{"compound": "indium gallium oxide (amorphous, 1 In per 2 Ga)", "system": "Ga atom (bonded to 4 O at 1.82 to 1.98 Å), defect-free, melt-quenched sample 7", "method": "r2SCAN", "remark": "such values missed their lab check; a learned potential made the glass", "C_Q(⁷¹Ga) [MHz]": -14.8, "η_Q": 0.49}
{"compound": "gallium zinc oxide (amorphous, 5 Ga per 1 Zn)", "system": "Ga atom (bonded to 5 O; 3.92 Å from the defect) at an O vacancy holding two H (charge +2; as one H on metal and a hydroxyl; the missing O was bonded to 3 Ga; nearest metals Ga at 1.9 Å, Ga at 2.0 Å, Ga at 2.1 Å, Zn at 3.0 Å and Ga at 3.1 Å)", "method": "r2SCAN", "remark": "such values missed their lab check; a learned potential made the glass", "C_Q(⁷¹Ga) [MHz]": -17.0, "η_Q": 0.65}
{"compound": "amorphous In-Ga oxide (In:Ga = 1:5)", "system": "Ga atom (bonded to 5 O; 3.11 Å from the defect) at an O vacancy (charge 0; the missing O was bonded to 3 Ga; nearest metals Ga at 1.4 Å, Ga at 1.7 Å, Ga at 2.8 Å, Ga at 3.1 Å and Ga at 3.3 Å)", "method": "LAK on r2SCAN geometries", "remark": "such values missed their lab check; a learned potential made the glass; includes a lasting rearrangement of the glass", "C_Q(⁷¹Ga) [MHz]": 8.9}
{"compound": "amorphous Ga₂O₃ (a-Ga₂O₃)", "system": "Ga atom (bonded to 5 O; 2.97 Å from the defect) at interstitial H (charge -1; as a hydroxyl; nearest metals Ga at 2.4 Å, Ga at 2.4 Å, Ga at 2.5 Å, Ga at 3.0 Å and Ga at 3.2 Å)", "method": "r2SCAN", "remark": "such values missed their lab check; a learned potential made the glass; metals trap two of the electrons", "C_Q(⁷¹Ga) [MHz]": 23.5, "η_Q": 0.50}